First-principles data

When the (001) surface of CoO2 in C2/m (ending in O over Co, from the bulk band edges) is calculated with HSE, the electron affinity is 7.0 eV.
We ran r²SCAN on triclinic La11V4O26(11-2) in P-1 (outermost layer O (out of 6 O), subsurface 5 O (out of 6 O) and 2 O) and found that its tensile surface stress averaged over directions is 1.3 N/m.
When K incorporated on the Ba sublattice in orthorhombic BaSr2O3 in Immm is calculated with r2SCAN with HSE06 band edges (remark: further charges may be stable), the emission width at 300 K (electron capture at charge 0) is 0.49 eV.
When an O vacancy in rhombohedral Lu6WO12 in R-3 (18f site, fractional coordinates 0.03, 0.22, 0.4) is calculated with r2SCAN with HSE06 band edges (remark: further charges may be stable), the zero phonon line (hole capture at charge +1) is 3.23 eV, the relaxation energy (hole capture at charge +1) is 0.99 eV, the mean phonon energy (hole capture at charge +1) is 73 meV, the lower bound on the Huang Rhys factor (hole capture at charge +1) is 13.6, the classical barrier to nonradiative capture (hole capture at charge +1) is 1.27 eV and the emission peak if radiative (hole capture at charge +1) is 2.24 eV.